{"formula": "Sr3Au4In4", "sg": "Immm", "xc": "r2SCAN", "interband ε2 (0.5 eV)": 86, "interband ε2 (0.75 eV)": 52, "interband ε2 (1 eV)": 32, "interband ε2 (1.25 eV)": 26, "interband ε2 (1.5 eV)": 17, "interband ε2 (2 eV)": 14}